a shorted capacitor of polar (Pca21) HfO2 (111) between Pt(111) electrodes, 6 cation planes thick, fcc Pt strained to fit the film, abrupt single-domain model, polarization counted from cubic fluorite | PBEsol on r2SCAN+rVV10 geometries (remark: the same calculation in r2SCAN+rVV10 missed its lab check; an electrode reconstructed; includes any change in the interface's bonding) | n-type SBH difference between polarization states (away from minus toward the electrode): -0.10 eV
dimerized (100) face of Si₀.₅Ge₀.₅ (2×1 reconstruction, every dimer atom singly Cl-terminated), reaction SiH4 → SiH3* + H* (opening one of the surface's Si-Ge bonds), lateral cell area 1.22 nm², under 10 Pa of gas | transition-state theory on HSE06-D3(BJ)//r2SCAN+rVV10 (remark: r2SCAN+rVV10 missed its lab check on sticking probabilities; one random arrangement of the alloy; with estimated vibrations) | log10 of the rate constant from the adsorbed state in s⁻¹ at 250 °C: -8.0
vacant O site with hydrogen introduced, located close to where amorphous Al₂O₃ meets the (001) face of bixbyite In₂O₃, in bixbyite In₂O₃, 2.4 Å from interface 1 | HISS (remark: one site in one model; not checked against measurements) | hydrogen binding energy (positive when bound, relative to the free atom) for a charge-conserving reaction at q = +1: 3.13 eV | H binding energy relative to the gas-phase atom (positive when bound, electron chemical potential at the CBM of bixbyite In₂O₃): 2.94 eV
bare Ru(0001) vs. methylated a-SiO₂ as a SiOCH model (2.8 nm⁻² Si-CH₃, 1.4 nm⁻² OH), initial uptake of bis(acetylacetonato)dicarbonylruthenium after the inhibitor aniline (100 Pa; a full layer wherever it stays), p_precursor = 10 Pa | transition-state theory on optB88-vdW//r2SCAN+rVV10 (no better than guessing on published processes) (remark: r2SCAN+rVV10 missed its lab check on sticking probabilities; first steps on ideal surfaces, not a film's selectivity; one patch of a glass that a learned potential made; the limits are for a further step that takes 1 s or no time; the slab may have a lower form; this approach missed its lab check on selectivity; uptake on Ru(0001) may be too high; uptake on SiOCH is rough) | log10 uptake-rate ratio, Ru(0001) over SiOCH, at 150 °C (lower bound): 6.4 | log10 uptake-rate ratio, Ru(0001) over SiOCH, at 350 °C (lower bound): 5.3 | upper limit of log10(R_Ru(0001)/R_SiOCH) for uptake at 150 °C: 9.2 | upper limit of log10(R_Ru(0001)/R_SiOCH) for uptake at 350 °C: 7.4
fluorinated wurtzite ZnO(0001) (5.6 bridging F/nm²) after substitution of 1.8 O/nm² by 2 F each, removal of one surface atom as ZnF2(g), surface unit cell of 1.08 nm² | r2SCAN+rVV10 (remark: not checked against measurements; a rebuilt layer, which a real surface needn't reach; an upper bound; the polar slab has an unscreened field) | lowest-energy removal cost among the sites examined, any ligands taken off the surface: 4.28 eV
aqueous cleavage of the Si-N bond of Si(OH)3-NH2 (a cluster model of silicon nitride) by water (helped by NH4⁺), with 3 extra explicit water molecules and 1 M etchant, via an associative route | ωB97M-V/SMD//B3LYP-D4 (remark: this method missed its lab check; ωB97M-V's Si-N barriers are far below those from measured etch rates) | electronic part (gas phase) of the Gibbs activation barrier at 25 °C: -60.2 kJ mol⁻¹ | implicit solvation term in ΔG‡ (25 °C): 34.0 kJ mol⁻¹ | ZPE part of the Gibbs barrier (25 °C): 8.6 kJ mol⁻¹ | thermal correction to ΔH‡ at 25 °C (ZPE not included): -4.1 kJ mol⁻¹ | entropic contribution (−TΔS‡) to the Gibbs free energy of activation at 25 °C: 59.5 kJ mol⁻¹
reaction [SnCl₂(H₂O)₂](aq) ⇌ [SnCl₂(OH)]⁻(aq) + H₂O + H⁺(aq) | ωB97M-V/SMD//B3LYP-D4 with 12 explicit outer waters (remark: this method missed its lab check; the method's mean absolute error on like measurements is 1.6 log units) | −log Ka at 25 °C: 0.9 | standard Gibbs free energy of reaction at 25 °C: 5.1 kJ mol⁻¹
non-crystalline InGaZnO₄ formed by cooling at 3 kelvin per picosecond, O atom (neighbours Ga at 1.84 Å (which has 4 O), In at 2.10 Å (6 O), In at 2.12 Å (5 O); 2.5 Å from the defect) at interstitial H (charge -1; as H on metal; nearest metals Zn at 1.8 Å, In at 2.0 Å, In at 2.4 Å, Ga at 2.7 Å and Ga at 2.7 Å) | HSE06 on r2SCAN geometries (remark: such values missed their lab check; a learned potential made the glass; usually not the lowest form at this charge) | ¹⁷O QCC (C_Q): 3.82 MHz | asymmetry parameter η of the electric field gradient tensor: 0.42
tellurium–lutetium neutral-atom pair in isolation, putative electronic ground state | scalar-relativistic r2SCAN | ΔE from the lowest to the next-lowest electronic configuration found at R = 0.4 Å: 0.56 eV | ΔE from the lowest to the next-lowest electronic configuration found at R = 0.6 Å: 0.61 eV | ΔE from the lowest to the next-lowest electronic configuration found at R = 0.7 Å: 0.28 eV | ΔE from the lowest to the next-lowest electronic configuration found at R = 0.8 Å: 0.91 eV | ΔE from the lowest to the next-lowest electronic configuration found at R = 1 Å: 0.03 eV | ΔE from the lowest to the next-lowest electronic configuration found at R = 1.2 Å: 0.88 eV
gaseous c-C4F7⁻, singlet, anion of: heptafluorocyclobutyl radical | ωB97X-D3(BJ) | lowest Hirshfeld partial charge on any F atom: -0.16 e | highest Hirshfeld charge on any F atom: -0.11 e | lowest Hirshfeld partial charge on any C atom: -0.14 e | highest Hirshfeld charge on any C atom: 0.07 e
amorphous HfO2, one N2 molecule | r2SCAN on r2SCAN+rVV10 geometries (remark: not checked against measurements; a learned potential made the glass; for the intact gas, which may also react with the glass) | ΔE_sol (free gas → lowest-energy site, negative if exothermic, median over 5 cells): 1.73 eV
gas-phase reaction SnH3(SiH3) → SnH2 + SiH4 | ωB97M(2)//PBE0-D3(BJ) (remark: not checked against measurements) | enthalpy of activation, ΔH‡, at T = 298 K for one step: 146.0 kJ mol⁻¹
fluorinated (111) surface of cubic bixbyite Y₂O₃, 3.1 F atoms/nm², top Y atom (originally bonded to 3 O and 3 F) carrying 1 HCOO (the surface has 1 F fewer), surface unit cell of 1.94 nm² | r2SCAN+rVV10 (remark: a state may be metastable) | Bader charge on Y: 2.24 e | Q_Bader(ligands, total): -0.83 e | outward movement of the Y atom: -0.04 Å | length of the shortest bond between Y and a surface atom: 2.16 Å | Nb(Y–surface), remaining: 5
α-cristobalite SiO2(101) with 4.9 Si-H per nm², aniline adsorbed, 1.63 nm² cell | transition-state theory on optB88-vdW//r2SCAN+rVV10 (remark: not checked against measurements) | log10 of the rate coefficient for molecular desorption in s⁻¹ at 150 °C: 11.0 | log10 of the rate coefficient for molecular desorption in s⁻¹ at 250 °C: 12.1 | log10 of the rate coefficient for molecular desorption in s⁻¹ at 350 °C: 12.8
CH₃CH(CH₂)CH₃ adlayer on the Al/Sc-terminated Al₃Sc(111) surface, 1.16 nm² surface supercell | rev-vdW-DF2 (remark: not checked against measurements) | average formation energy per adsorbate at a coverage of 0.9 nm⁻², relative to gas-phase CH₄ and H₂: 2.04 eV | average formation energy per adsorbate at a coverage of 1.7 nm⁻², relative to gas-phase CH₄ and H₂: 2.03 eV | average formation energy per adsorbate at a coverage of 2.6 nm⁻², relative to gas-phase CH₄ and H₂: 2.02 eV | average formation energy per adsorbate at a coverage of 3.4 nm⁻², relative to gas-phase CH₄ and H₂: 2.00 eV | average formation energy per adsorbate at a coverage of 4.3 nm⁻², relative to gas-phase CH₄ and H₂: 2.24 eV | average formation energy per adsorbate at a coverage of 5.2 nm⁻², relative to gas-phase CH₄ and H₂: 2.50 eV
formation of [Si(C₂O₄)₂(OH)(H₂O)]⁻ and H₂O from [Si(C₂O₄)(OH)₃]⁻ and C₂H₂O₄ in aqueous media, ligand, in any protonation state: oxalate | LC-ωPBE-D3(BJ)/SMD//B3LYP-D4 with no outer waters (remark: not checked against measurements, and ωB97M-V/SMD's mean absolute error on binding constants is 8.1 log units) | common logarithm of the reaction equilibrium constant at 25 °C: 4.2
Cu₃Al (Pmmn), point defect V_{Cu}, Wyckoff multiplicity 4, point symmetry m.., axes chosen so that b > a | RPBE + dilute-defect thermodynamics with r2SCAN vibrations (remark: the same calculation in r2SCAN missed its lab check on diffusion in compounds) | log10 of the equilibrium defect site fraction (per lattice site) at 400 °C, on-stoichiometry: -6.8 | base-10 logarithm of the equilibrium number of defects per lattice site at 400 °C in off-stoichiometric material with 0.2 at.% excess aluminum: -6.8 | base-10 logarithm of the equilibrium number of defects per lattice site at 400 °C in off-stoichiometric material with 0.2 at.% excess copper: -6.9
combined attack by HF(aq) and H₃O⁺(aq) on the SiON model cluster Si(OSiH₃)₂(NH₂)-OSiH₃ with rupture of the Si–O bond, extra explicit H2O: 3, etchant: 1 mol/L, preassociated, mechanism: associative | LC-ωPBE-D3(BJ)/SMD//B3LYP-D4 (remark: this method missed its lab check) | ΔG‡ of TS4 (Si–O bond scission) measured from the separated reactants at 25 °C: -8.6 kJ mol⁻¹ | free energy of the product complex with respect to the isolated reactants at 25 °C: -28.9 kJ mol⁻¹
one Fe atom on free-standing pristine monolayer 1T-ZrS2, at the transition state for passing through | r2SCAN+rVV10 | energy cost of deforming the sheet: 2.44 eV
bixbyite indium sesquioxide (Ia3̄), point defect Ni_{In}, 6-fold O-coordinated In site, mean distance 2.18 Å, total magnetic moment 0 μB for q = +1 and 1 μB for q = 0 | HSE06 (remark: a lower electronic state was found; the host also self-traps holes; such energies were too low in their lab check) | vertical optical transition energy for hole ionization at q = +1: 2.13 eV
reaction in water with H₂O and Si(OH)₃(NHSi(OH)₃) as reactants and Si(OH)₃(NH₂) and Si(OH)₄ as products, undissociated species, c = 1 mol/L, pure H2O as implicit solvent only | DLPNO-CCSD(T)/CBS//B3LYP-D4 plus ωB97M-V/SMD solvation (remark: checked against only a few measurements) | G(products) − G(reactants) at 25 °C: -40.2 kJ mol⁻¹
β-Si3N4(0001) with 6.0 NH2 and 6.0 NH per nm², C atom (bonded to 3 F and C; C-F 1.34 to 1.35 Å, C-C 1.53 Å) of intact adsorbed hexafluoroacetylacetone (enol), coverage 0.67 per nm² | HSE06 ΔSCF on r2SCAN+rVV10 geometries (remark: not checked against measurements; at best metastable, as a reacted form is lower; less sure, as electrons probably drifted into a level that the hole pulls down) | C 1s binding energy shift relative to gas-phase Hhfac (C bonded to 3 F and C, at 1.32, 1.34, 1.35 and 1.54 Å from its heavy neighbors): -3.20 eV
gas-phase ion-pair formation e⁻ + RuCp(SiH3)(CO) → Ru(SiH3)(CO)⁺ (rearranged) + Cp⁻ + e⁻ | PBE0-D3(BJ)//ωB97X-D3(BJ) (remark: not checked against measurements) | thermodynamic energy threshold E_thr at 0 K: 9.60 eV
a-Ga-Zn-O (cation ratio Ga:Zn = 1:2), O atom (bonded to 2 Ga and 1 Zn; 1.95 Å from the defect) at interstitial H (charge -1; as a hydroxyl; nearest metals Zn at 2.5 Å, Zn at 2.7 Å, Zn at 2.8 Å, Ga at 2.9 Å and Ga at 3.0 Å) | LAK on r2SCAN geometries (remark: such values missed their lab check; a learned potential made the glass; it may ionize in a larger cell; metals trap two of the electrons, and in HSE06 such forms are almost never as stable as charge +1) | ¹⁷O QCC (C_Q): 3.36 MHz